First-principles data

Task: estimate the LDA (VWN)+U result for CrCuS₃Sr (P2₁/m, monoclinic) (parallel spin alignment).
Answer: magnetization M 0.50 Bohr magnetons per atom

Q: What does HSE06 give for Ru2CoPt4Ti (P4/mmm) (remark: not the ground state)?
A: The magnetization M is 0.72 Bohr magnetons per atom.